First-principles data

[PBE0@PBE] PtSnSe2S2, free-standing 2D crystal: ionization energy = 6.32 eV